First-principles data

* tetragonal rutile tin dioxide, Tc_Sn center, charge +1, spin 1, about C2h symmetry, nucleus: Tc with 6 O at 1.94 to 1.99 Å, part of the defect and with the most spin: r²SCAN on HSE06 geometries (remark: transition-metal guests' couplings missed their lab check; the orbital term is left out, and may be large) A_iso(⁹⁹Tc) -296 MHz, ⁹⁹Tc dipolar hyperfine constant b (A∥ = a + 2b) 53.7 MHz